According to PW6B95-D3(BJ)//ωB97X-D3(BJ), the gas-phase reaction SiF4 + N2H4 → SiF3NHNH2 + HF has a ΔrH(298 K) of 68.4 kJ mol⁻¹. According to CCSD(T)//ωB97X-D3(BJ), gaseous MoBr4 (name: molybdenum tetrabromide) (remark: not checked against measurements) has a vertical IP of 8.39 eV, an adiabatic ionization energy (AIE) of 8.39 eV, an EA_vert of 2.19 eV, an adiabatic electron affinity (AEA) of 2.91 eV and a negative-ion vertical detachment energy of 3.40 eV. According to rev-vdW-DF2, Me-amd adsorbed on Al-terminated θ-CuAl2(001) (Me-amd: N,N'-dimethylacetamidinate) has a smallest bond length between N of the adsorbate and Al of the surface of 1.94 Å, a maximum C–N bond distance in the adsorbate of 1.47 Å and a C-C bond length of the adsorbed species of 1.51 Å. According to r²SCAN+rVV10, the Ru monomer at an A step (square microfacet) on Ag(111) (remark: the adatom is metastable, as it's lower once it enters or rearranges the surface) has a first-neighbor distance to Ag at the foot of the step of 2.68 Å, a QTAIM charge at the foot of the step of 0.09 e and a magnitude of the Hirshfeld spin moment at the step's foot of 2.31 μB.